DFT results

At the HSE06 ΔSCF on r2SCAN geometries level, a hydroxyl's O at interstitial H (charge +1) in amorphous mixed oxide of indium, gallium and zinc in the atomic proportions 2:2:1 (remark: a learned potential made the glass; some sites include a lasting rearrangement of the glass) shows a 1σ width of the O 1s core-level shift (CLS) distribution for 33 sites of 0.41 eV.
According to LAK ΔSCF on r2SCAN geometries, the O atom (of those within 4 Å) whose 1s level changes most at an O vacancy (charge +2) in amorphous In-Ga-Zn oxide (In:Ga:Zn = 3:1:2) (remark: not checked against measurements; a learned potential made the glass; some sites aren't minima in HSE06; some sites include a lasting rearrangement of the glass) has a 1σ width of the O 1s core-level shift (CLS) distribution for 29 sites of 0.38 eV.